First-principles data

non-crystalline In–Ga–Zn oxide with [In]:[Ga]:[Zn] = 1:1:4, O atom (bonded to 1 In and 3 Zn; 2.98 Å from the defect) at an O vacancy holding two H (charge 0; as two H on metals; the missing O was bonded to 1 Ga and 2 Zn; nearest metals Zn at 1.8 Å, Zn at 1.9 Å, Ga at 2.4 Å, Zn at 3.3 Å and Ga at 3.3 Å) / LAK on r2SCAN geometries (remark: such values missed their lab check; a learned potential made the glass) / quadrupole coupling C_Q of ¹⁷O 1.87 MHz
F-substituted Si(100)-(2×1):OH,H (0.8 F/nm² replacing OH, originally one OH and one H per dimer with every OH on the same side of the row), recoil ejection of F from the surface, kick along the outward normal to the F atom, which has 1 F-Si bond to the surface and lies 0.59 Å below the highest atom, 1.18 nm² cell at 0 K / RPBE on r2SCAN geometries (remark: the same calculation in r2SCAN missed its lab check on differences between elements' cohesive energies) / frozen-atom removal energy (to take neutral F far away with every atom frozen) 5.62 eV
CuAl2-type dimolybdenum boride / rev-vdW-DF2 (remark: not checked against measurements) / harmonic free energy of formation at 200 °C -0.338 eV/atom / harmonic free energy of formation at 300 °C -0.340 eV/atom / harmonic free energy of formation at 400 °C -0.342 eV/atom
a-SiCN:H with 39 at.% H (modeled as Si₃₆N₂₂C₂₈H₅₄), reaction Si-CH3 + CH3OH → Si-OCH3 + CH4 of one molecule with one Si-CH3 bond, at one 1.87 Å bond picked as typical, with the attacked Si bonded to 1 N and 3 C, and the leaving C to 3 H and 1 Si at angles of 111°, 111° and 112° to the bond, in the product / r2SCAN+rVV10 (remark: the glass is a bond-switching model) / distance from the attacked Si to the molecule's O 1.66 Å
CdI2-type hafnium disulphide, As-for-Hf substitution / DD-RSH-CAM (remark: a further charge may be stable; this method missed its lab check) / highest stable charge 0.00 e / lowest stable charge -1 e
gas-phase dissociation ScMe2(OH)⁺ → ScMe(OH)⁺ + CH3 / ωB97M-V//ωB97X-D3(BJ) (remark: not checked against measurements) / dissociation energy at 0 K 0.79 eV
Zn⁺ + S + 2e⁻ channel of gas-phase ZnS electron ionization / ωB97M-V//ωB97X-D3(BJ) (remark: not checked against measurements) / thermochemical threshold energy at 0 K 10.76 eV
Al(N(CH3)2)Cp adsorbed on Al/Ni-terminated NiAl(110) / rev-vdW-DF2 / shortest bond from adsorbate Al to surface Ni 2.40 Å / shortest bond from adsorbate Al to surface Al 2.74 Å / shortest bond from adsorbate N to surface Al 2.07 Å / Al-N bond length within the adsorbate 1.95 Å / C-N bond length within the adsorbate 1.48 Å / longest Al-C bond length within the adsorbate 2.23 Å
isolated neutral N–P diatomic system, lowest electronic state found, relative to the separate atoms / scalar-relativistic Hartree-Fock (remark: not checked against measurements) / interaction energy (0.35 Å apart) 757.1 eV / interaction energy (0.4 Å apart) 536.3 eV / interaction energy (0.45 Å apart) 390.6 eV / interaction energy (0.5 Å apart) 292.4 eV / interaction energy (0.6 Å apart) 176.5 eV / interaction energy (0.7 Å apart) 114.2 eV
3C-silicon carbide [F4̄3m], Fe-for-C substitution / DD-RSH-CAM (remark: less sure for a partly filled d or f shell; this method missed its lab check) / transition level above valence band (+3/+2) 1.05 eV / transition level below conduction band (+3/+2) 1.39 eV / transition level above valence band (+2/+1) 1.60 eV / transition level below conduction band (+2/+1) 0.84 eV
splitting of a free AlClI molecule into neutral AlI and Cl fragments / CCSD(T)//ωB97X-D3(BJ) (remark: not checked against measurements) / bond dissociation energy at 0 K 3.04 eV
Si₃H₈* → SiH₃SiH₂SiH₂* + H* on the Si-terminated NbSi₂(101̄2) surface / r2SCAN+rVV10//rev-vdW-DF2 (remark: not checked against measurements) / reaction energy (each species adsorbed separately) -0.89 eV